First-principles data

| Formula | Symmetry | System | Method | Remark | Theoretical band gap [eV] | measured |
|---|---|---|---|---|---|---|
| Zr3Al | Pmmn | on the lattice of Zr3Sn | HSE06 | - | 0.00 | unstrained Zr3Al (Pm-3m): band gap = 0 eV (a metal, no gap) |
| monoclinic Ti2NbV2Fe | C2/m, #12 | -4.5% biaxial strain in the (100) plane | optB86b-vdW | - | 0.00 | - |
| rhombohedral MgCd4Se5 | R3m, #160 | -1.2% biaxial strain in the (0001) plane | mTASK | - | 2.46 | - |
| tetragonal BaSrTa2N2S4 | I4mm, #107 | - | HISS | - | 1.15 | - |
| orthorhombic MnPSe | Pmn2_1, #31 | - | PBEsol+SOC | doubtful: the gap is so narrow that the bands may be crossed or inverted | 0.09 | - |
| Na3TaSe4 | I-42m | at 3 GPa | PBEsol | - | 2.14 | - |
| L12 TaCo3 | Pm-3m | - | HSE06 | - | 0.00 | - |
| monoclinic Ca2Cu4Te3Se | Cm, #8 | - | PBEsol+D3(BJ) | - | 0.53 | - |